Calculated properties

orthorhombic (Pca2_1) ZrO2(111) ferroelectric capacitor with Ru(0001) electrodes at zero bias, 6 cation planes thick, hcp Ru strained to fit the film, abrupt single-domain model, polarization counted from cubic fluorite, polarized from bottom to top, with one O vacancy just above cation plane 1 from the bottom (by its place in the cubic fluorite), on a site that is fourfold in the bulk, one per 46 Å², neutral cell by PBEsol with a finer k-mesh on r2SCAN+rVV10 geometries (remark: not checked against measurements; includes a local reversal of the film's polarization) → E_f(vacancy) (vs. O2 at 0 K, uncorrected) 4.49 eV
a-In-Zn-O (cation ratio In:Zn = 1:1), In atom (bonded to 6 O; 3.96 Å from the defect) at interstitial H (charge -1; as H on metal; nearest metals Zn at 1.6 Å, Zn at 1.7 Å, In at 3.3 Å, Zn at 3.5 Å and In at 3.6 Å) by DFT (r2SCAN) (remark: not checked against measurements; a learned potential made the glass; usually not the lowest form at this charge; without the cell's charged background, about 0.2 eV higher per unit of positive charge; with the core hole its sign may differ) → initial-state In 1s binding energy relative to the average for indium in the defect-free film 0.27 eV, initial-state contribution to the In 1s binding energy shift, referenced to the same atom with no defect present 0.16 eV
the gas-phase ion-pair formation e⁻ + CoI(CO)3 → CoI(CO)2⁻ + CO⁺ + e⁻ by CCSD(T)//ωB97X-D3(BJ) (remark: not checked against measurements; some of this molecule's thresholds have a large triples correction; a ground state's spin is unsure) → thermodynamic threshold energy at 0 K 12.97 eV
Pca2₁ HfO2 with 6.25% Al on cation sites and 3.12% H on anion sites, stress-free, one quasi-random Hf30Al2O62H2 cell by r2SCAN+rVV10 → Z*(Al), mean 3.41 e, Z*(Hf), mean 5.15 e, Z*(O), mean -2.57 e, Z*(H), mean -0.87 e
chlorinated m-HfO2(-111), Cl areal density 9.2 × 10¹⁴ cm⁻², reaction Hf* + 4 Cl* + NH3(g) → Hf vacancy + HfCl3(NH2)(g) + HCl(g) at a top Hf atom (originally bonded to 4 O and 3 Cl), 1.31 nm² cell by rev-vdW-DF2//r2SCAN+rVV10 (remark: r2SCAN+rVV10 missed its lab check on which materials etch; includes the strain of a crowded layer; may include a rearrangement of the surface) → overall ΔE per removed atom 1.66 eV
a-Ga-Zn-O (cation ratio Ga:Zn = 1:2), O atom (bonded to 1 Ga and 3 Zn; 3.72 Å from the defect) at an O vacancy holding two H (charge 0; as two H on metals; the missing O was bonded to 1 Ga and 3 Zn; nearest metals Ga at 1.7 Å, Zn at 2.2 Å, Zn at 2.4 Å, Zn at 2.5 Å and Zn at 3.3 Å) by HSE06 on r2SCAN geometries (remark: such values missed their lab check; a learned potential made the glass; includes a lasting rearrangement of the glass) → C_Q(¹⁷O) -2.71 MHz
a-In-Ga-O (cation ratio In:Ga = 1:2), Ga atom (bonded to 4 O at 1.83 to 1.87 Å) (the higher in coupling of 2 such), defect-free, quenched sample 7 by LAK on r2SCAN geometries (remark: such values missed their lab check; a learned potential made the glass) → C_Q (e²qQ/h) of ⁷¹Ga 11.8 MHz
IrSi (Pnma, #62), Bi atom occupying an Ir lattice site by RPBE on r2SCAN geometries (remark: not checked against measurements) → Bi impurity formation energy, referenced to bulk Bi and bulk Ir 3.96 eV
alpha-quartz germanium dioxide, interstitial Ni (Ni_{i}), with the pure elements as reservoirs by hybrid DFT (HSE06) (remark: a lower state may be missing; a hybrid suits this metal reservoir poorly; not checked against measurements) → formation energy with the Fermi level at midgap -0.16 eV, favoured charge state with the Fermi energy at the middle of the band gap 2 e, defect formation energy of the +2 charge state for EF at the valence band edge -5.74 eV, defect formation energy of the +1 charge state for EF at the valence band edge -2.67 eV, defect formation energy of the 0 charge state for EF at the valence band edge 2.55 eV
Si(001) with an overlayer of Si3N4, Si vacancy (charge 0; 2.5 Å into the Si from the interface; nearest its centre are N at 1.5 Å, Si at 1.8 Å and Si at 2.1 Å) in a stack by PBEsol on HSE06 geometries (remark: atoms' shifts narrowly missed their lab check; one small model of the interface; atoms move off their sites) → initial-state Si 2p BE shift due to the defect for the atom with the lower of 2 distinct values 3.9 Å from its center 0.08 eV, defect-induced chemical shift of the silicon 2p binding energy (initial state, one atom, higher-valued of 2 environments at 3.9 Å from the defect centre) 0.29 eV, defect-induced initial-state ΔEB(N 1s) for one atom at a distance of 4.0 Å from the defect center 0.64 eV, initial-state Si 2p BE shift due to the defect for the atom with the lower of 2 distinct values 4.0 Å from its center -0.18 eV, defect-induced chemical shift of the silicon 2p binding energy (initial state, one atom, higher-valued of 2 environments at 4.0 Å from the defect centre) 0.11 eV
β-gallium oxide (No. 12), Zn–vacancy defect pair (ZnGa–VO), charge 0, spin 1/2, on the O site with 3 Ga at a mean 1.91 Å and the Ga site with 6 O at a mean 2.00 Å, about C1 symmetry, nucleus: O with 4 Ga at 1.88 to 2.07 Å, 1.88 Å from the atom with the most spin by DD-PBE0 on HSE06 geometries (remark: this charge is never the stable one) → ¹⁷O isotropic hyperfine coupling constant -36.3 MHz, axial component of the ¹⁷O hyperfine tensor, (A∥ − A_iso)/2 -6.74 MHz, ¹⁷O quadrupolar coupling constant CQ -2.46 MHz, N↑ − N↓ in the atom's Voronoi cell 0.041 electrons
silanol-terminated SiO2 (α-cristobalite, (101) face) with 4.9 single ≡Si–OH sites per nm², C atom (in C13H17O4Zr; bonded to H, 2 C and Zr; C-C 1.41 to 1.42 Å, C-Zr 2.52 Å; one of 4 alike) of the adsorbed product of the step O-Zr(MeCp)2(OMe)* + O3 → O-Zr(MeCp)(OMe)(MeCpO3)* (earlier: Zr(MeCp)2Me(OMe) binds at O-H and loses Me as CH4), coverage 0.61 per nm² by PBEsol ΔSCF on r2SCAN+rVV10 geometries (remark: not checked against measurements; the product may have lower forms) → core-level C 1s binding-energy shift (relative to C bonded to H, 2 C and Zr in gaseous Zr(MeCp)2Me(OMe), a mean over 4 such atoms) 0.80 eV
the transition state of the gas-phase ligand exchange Sc(Me-amd)Cp2 + SiH3N(CH3)2 → Sc(N(CH3)2)Cp2 + SiH3N(C(CH3)(NCH3))(CH3), singlet path, step 2 of 2; Me-amd: N,N'-dimethylacetamidinate by ωB97X-D3(BJ) → length of the Sc–N bond that is cleaved in the reaction 2.48 Å, MBO of the Sc–N bond that breaks in the reaction 0.27, length of the Si–N bond that is cleaved in the reaction 3.28 Å, MBO of the Si–N bond that breaks in the reaction 0.00, Sc–N distance (bond formed in the reaction) 2.07 Å, scandium-nitrogen bond order from Mayer analysis for the bond that the reaction forms 0.82
Si(NH2)3-NH2 + H2O reaction in aqueous solution (Si–N cleavage, silicon nitride cluster model), 2 further explicit waters, in pure water, associative path by DLPNO-CCSD(T)/CBS//B3LYP-D4 plus ωB97M-V/SMD solvation (remark: this method missed its lab check) → Gibbs free energy of the reactant complex relative to the separated reactants at 25 °C 19.9 kJ mol⁻¹, first transition-state free energy referenced to the reactants at infinite separation (silicon–oxygen bond formation, 25 °C) 89.5 kJ mol⁻¹, ΔG(separated reactants → intermediate adduct) at 25 °C -0.4 kJ mol⁻¹, Gibbs energy at 25 °C of the second transition state, where the silicon–nitrogen bond breaks, referenced to infinitely separated reactants 4.0 kJ mol⁻¹, Gibbs free energy of the product complex relative to the separated reactants at 25 °C -41.8 kJ mol⁻¹
amorphous In-Ga-Zn oxide (In:Ga:Zn = 1:3:2), In atom (bonded to 4 O and 1 H; to 5 O without the defect; 1.96 Å from the defect) at interstitial H (charge -1; as H on metal; nearest metals Zn at 1.8 Å, In at 2.0 Å, Zn at 2.0 Å, Ga at 3.1 Å and Zn at 3.6 Å) by HSE06 on r2SCAN geometries (remark: such values missed their lab check, which had only other elements; a learned potential made the glass; usually not the lowest form at this charge; includes a lasting rearrangement of the glass) → nuclear quadrupole interaction constant C_Q(¹¹⁵In) 303 MHz
Si–N bond cleavage in SiF3-NHSi(CH3)3 (a cluster model of SiCN) by HF2⁻ in aqueous solution, 3 further explicit waters, etchant at 1 mol/L, associative path by LC-ωPBE-D3(BJ)/SMD//B3LYP-D4 (remark: this method missed its lab check; the change with temperature is unreliable; ωB97M-V's Si-N barriers are far below those from measured etch rates) → lg(k/s⁻¹) per bond from Eyring theory at 80 °C and c(etchant) = 1 mol/L 6.0
diamond cubic silicon (No. 227), Au–Mn defect pair (Au_{Si}–Mn_{i}), charge -1, spin 5/2, about C3v symmetry, nucleus: Au with 4 Si at 2.33 to 2.43 Å and 1 Mn at 2.52 Å, part of the defect, 2.52 Å from the atom with the most spin by DD-PBE0 on HSE06 geometries (remark: transition-metal guests' couplings missed their lab check; sensitive to the k-mesh) → isotropic part of the ¹⁹⁷Au hyperfine tensor 1.79 MHz, gold-197 anisotropic hf parameter b (A∥ = a + 2b) -0.86 MHz
RhCl(PF3)2 on NH-precovered Rh(211) (7.9 NH/nm²), 1.78 nm² cell by r2SCAN+rVV10//rev-vdW-DF2 (remark: the same calculation in rev-vdW-DF2 missed its lab check on clean surfaces; an adsorbed state may be short-lived; it may split as it lands; a bond is so stretched that an adsorbate may be little more than its pieces; the slab's lower magnetic state isn't used) → ΔE_ads relative to the clean surface (positive = weaker adsorption) 2.19 eV
planar-constrained hexagonal h-AlN with 8.33% of the cations replaced by Zn and 8.33% by Hf, clamped to the wurtzite phase's (0001) plane at +1% biaxial strain, one quasi-random Al40Zn4Hf4N48 cell by DFT-LDA (remark: not checked against measurements) → unit-cell dimension a 3.175 Å, c-axis lattice constant 4.420 Å
wurtzite aluminum nitride, Be–vacancy defect pair (BeAl–VN), charge -1, spin 1/2, about Cs symmetry, nucleus: Al with 3 N at 1.90 to 1.91 Å, with the most spin by DD-PBE0 on HSE06 geometries (remark: the isotropic part lacks core polarization) → isotropic component of the aluminum-27 hyperfine interaction 449 MHz, ²⁷Al anisotropic hyperfine constant b (A∥ = a + 2b) 24.4 MHz
O-deficient site (V_O) with added Cl close to the a-Al2O3/a-SiO2 interface, 1.2 Å into the amorphous Al2O3 from interface 1 by hybrid DFT (HSE06) (remark: one site in one model; includes a wider rearrangement of the stack; not checked against measurements) → Cl binding energy at fixed charge state q = +1 (free-atom reference, positive = bound) 4.11 eV, Cl binding energy at fixed charge state q = 0 (free-atom reference, positive = bound) 2.87 eV, binding energy with respect to atomic Cl (positive = exothermic binding) at EF = EC of amorphous Al2O3 3.93 eV
cubic yttrium oxide, Hf–N defect pair (HfY–NO), charge +1, spin 1/2, on the Y site with 6 O at a mean 2.28 Å, about C1 symmetry by DD-PBE0 on HSE06 geometries → sum of Hf atomic spin populations -0.02 electrons, sum of N atomic spin populations 0.86 electrons, sum of O atomic spin populations 0.13 electrons, sum of Y atomic spin populations 0.03 electrons
Zn2SiO4 (amorphous), reaction Zn-O + H2 → Zn-H + H-O of one molecule with one Zn-O bond, at one 3.36 Å bond picked for a low transition state, with the attacked Zn bonded to 3 O, and the leaving O to 1 Si and 2 Zn at angles of 65°, 113° and 139° to the bond, before the molecule comes by r2SCAN+rVV10 (remark: a learned potential made the glass) → Bader charge on Zn at the site of attack 1.32 e, Bader effective charge of the departing O atom -1.47 e
bare Mo(110), band of the antisymmetric C-H stretch of CH3 bonded to three Mo (the lower in wavenumber of 2 such; one mode per cell) at the reacting site after the step NMe2* → NMe* + CH3* (earlier: NMe2 is adsorbed alone), 1.1 nm² cell by r2SCAN+rVV10 (remark: the product may have lower forms) → d_avg of the bonds involved in the stretching mode 1.121 Å, longitudinal Cartesian force constant between the bonded atoms 23.7 eV/Å²